[BLYP] (010)-oriented Co2Si-type Pd₂Sn surface, film 6.5 angstroms in thickness (remark: doubtful: it includes the strain energy of another functional's geometry): surface energy = 0.58 J/m2
[r²SCAN] (100)-oriented HgTe₂Zn surface (space group Pmn2₁), film 4.4 angstroms in thickness: surface energy = 0.18 J/m2
[r²SCAN] CaYAuAg (space group F-43m), (110) surface, 10.1 Å film: surface energy = 0.87 J/m2
[HSE] (100)-oriented B₂Fe₅ surface (space group Cmmm), film 4.3 angstroms in thickness (remark: doubtful: it includes the strain energy of another functional's geometry): surface energy = 2.62 J/m2
[HSE] (100)-oriented AlCaMgPt₂ surface (space group I4̄m2), film 8.2 angstroms in thickness (remark: doubtful: it includes the strain energy of another functional's geometry): surface energy = 1.09 J/m2
[HSE] (112̄0)-oriented CaPPt surface (space group P6̄m2), film 22.1 angstroms in thickness (remark: doubtful: it includes the strain energy of another functional's geometry): surface energy = 1.18 J/m2
[HSE] (001)-oriented AuPSr surface (space group P2₁3), film 13.1 angstroms in thickness: surface energy = 0.76 J/m2
[MACE-MPA-0 (machine-learned potential)] GaO (space group P41212), (001) surface, 13.5 Å film: surface energy = 1.20 J/m2
[N12] TiNbO4 (space group Pmma), (100) surface, 3.9 Å film (remark: doubtful: it includes the strain energy of another functional's geometry): surface energy = 0.38 J/m2
[HSE] (112̄0)-oriented CdCl₆CsTl surface (space group P312), film 13.6 angstroms in thickness: surface energy = 0.10 J/m2
[GAM] (010)-oriented InN₃Sc₂ surface (space group C2/c), film 14.4 angstroms in thickness (remark: doubtful: it includes the strain energy of another functional's geometry): surface energy = 1.72 J/m2
[GGA-PBEsol] FeNi2 (space group P-62m), (10-10) surface, 17.6 Å film: surface energy = 2.45 J/m2